Within hybrid DFT (HSE06), the (Ta_Hf–H_i) defect complex in monoclinic hafnia (charge -1, spin 1/2, about C1 symmetry, nucleus: Hf with 7 O at 2.01 to 2.28 Å, 3.9 Å from the atom with the most spin) is found to have a local spin population from Voronoi analysis of 0.007 electrons and a N_d↑ − N_d↓ in the atom's PAW sphere of 0.007 electrons. A defect pair of phosphorus replacing carbon and vanadium replacing silicon in 4H-silicon carbide (4H polytype, charge +1, spin 1/2, on the quasi-cubic site of C and the quasi-cubic site of Si, about Cs symmetry, nucleus: Si with 4 C at 1.86 to 1.93 Å, 2.69 Å from the atom with the most spin, mean of 2 alike) was studied in DD-PBE0 on HSE06 geometries, where its local spin population from Voronoi analysis equals 0.014 electrons. The (N_P–H_i) defect complex in indium(III) phosphide (charge 0, spin 1/2, about C3v symmetry, nucleus: P with 4 In at 2.55 Å, 2.55 Å from the atom with the most spin, mean of 3 alike) was studied in r²SCAN on HSE06 geometries, where its local spin population from Voronoi analysis equals 0.064 electrons. Within DD-PBE0 on HSE06 geometries, the point defect Tc_Zr in monoclinic zirconium dioxide (charge -1, spin 1, about C1 symmetry, nucleus: Zr with 7 O at 2.06 to 2.28 Å, 3.34 Å from the atom with the most spin) is found to have a local spin population from Voronoi analysis of 0.005 electrons. N on O's site next to N on O's site in HfZrO4 (Pc) (polar orthorhombic phase, Hf and Zr in alternate (001) planes, charge -1, spin 1/2, on the O site with 2 Hf and 1 Zr at a mean 2.11 Å and the O site with 2 Hf and 2 Zr at a mean 2.19 Å, about C1 symmetry, nucleus: Zr with 5 O at 2.06 to 2.29 Å and 2 N at 2.09 to 2.21 Å, 2.21 Å from the atom with the most spin) was studied in DD-PBE0 on HSE06 geometries (remark: this charge is never the stable one), where its local spin population from Voronoi analysis equals -0.014 electrons. The (As_Si–Se_Si) defect complex in silicon (charge 0, spin 1/2, about C3v symmetry, nucleus: Si with 4 Si at 2.36 Å, 5.81 Å from the atom with the most spin, mean of 6 alike) was studied in r²SCAN on HSE06 geometries (remark: probably depends on the cell's size), where its local spin population from Voronoi analysis equals 0.008 electrons.